DFT results

Compound  System  Functional  Remark  Result
Pca2_1 HfO2 (111) slab in vacuum (5 cation layers)  polar along c, each face carrying 1 HCl per 45 Å² surface cell  r²SCAN+rVV10  not checked against measurements; sensitive to the arrangement of H; the k-mesh can miss a band edge  ionization energy at the positive polar face 5.46 eV; VBM depth below the vacuum level of the negative polar face 7.81 eV; depth of the conduction band minimum below the vacuum level of the positive polar face 2.86 eV; electron affinity (negative polarization face) 5.21 eV; calculated electronic band gap (counting any surface states) 2.60 eV
Pca2_1 HfO2 (001) slab in vacuum (6 cation layers)  polarization axis c, 1×2 in-plane supercell with 2 OH⁻ bound to the positively poled face and 2 H⁺ to the negatively poled face, 1 Zr replacing Hf per 52 Å² in the latter's outermost cation layer  one-shot HSE06 on r²SCAN+rVV10 orbitals and geometries  not checked against measurements; sensitive to the arrangement of H; the k-mesh can miss a band edge  ionization energy at the positive polar face 7.64 eV; VBM depth below the vacuum level of the negative polar face 6.54 eV; depth of the conduction band minimum below the vacuum level of the positive polar face 2.37 eV; electron affinity (negative polarization face) 1.28 eV; calculated electronic band gap (counting any surface states) 5.26 eV
a free-standing (111) film of 5 cation layers cut from polar orthorhombic (Pca21) ZrO2  polar axis c, with 5 H2O taken up on each face per 46 Å² cell  r²SCAN+rVV10  not checked against measurements; some molecules are loosely bound and turn easily; sensitive to the arrangement of H; the k-mesh can miss a band edge  ionization energy at the positive polar face 4.85 eV; VBM depth below the vacuum level of the negative polar face 6.92 eV; depth of the conduction band minimum below the vacuum level of the positive polar face 1.45 eV; electron affinity (negative polarization face) 3.52 eV; calculated electronic band gap (counting any surface states) 3.40 eV
(100)-oriented freestanding β-Ga2O3 (C2/m) film 4 cation layers thick  clean slab, indexed to a 12.2 × 3.0 × 5.8 Å bulk cell  r²SCAN+rVV10  not checked against measurements; the k-mesh can miss a band edge  ionization energy averaged over both surfaces 7.34 eV; EA (average of both surfaces) 4.46 eV; calculated electronic band gap (counting any surface states) 2.87 eV